Simulation summary

compound, symmetry, theory, remark, top optical phonon [cm⁻¹]
tetragonal Pd3AgCu2, P4/mmm, PET-OMAD-S (machine-learned potential), without LO-TO splitting, 230